{"formula": "baddeleyite-type HfO₂", "case": "lanthanum–yttrium defect pair (La_Hf–Y_Hf), charge -1, spin 1/2, about C1 symmetry, nucleus: O with 1 O at 2.13 Å, 3 Hf at 2.20 to 2.21 Å and 1 Y at 2.46 Å, 2.13 Å from the atom with the most spin", "xc": "HSE06", "remark": "this charge is never the stable one", "smallest-magnitude principal value of the ¹⁷O hyperfine tensor [MHz]": -5.76, "principal component of A(¹⁷O) with the second-largest magnitude [MHz]": -6.03, "¹⁷O principal hyperfine coupling constant (largest in magnitude) [MHz]": -195, "core-polarization contribution to the ¹⁷O isotropic hyperfine coupling constant [MHz]": 54.0}
{"formula": "α-Al₂O₃", "case": "carbon–zinc defect pair (C_O–Zn_Al), charge +2, spin 1/2, about C1 symmetry, nucleus: O with 1 C at 1.42 Å and 3 Al at 1.90 to 2.16 Å, 1.42 Å from the atom with the most spin", "xc": "HSE06", "smallest-magnitude principal value of the ¹⁷O hyperfine tensor [MHz]": 3.62, "principal component of A(¹⁷O) with the second-largest magnitude [MHz]": 5.20, "¹⁷O principal hyperfine coupling constant (largest in magnitude) [MHz]": -37.2, "core-polarization contribution to the ¹⁷O isotropic hyperfine coupling constant [MHz]": 9.57}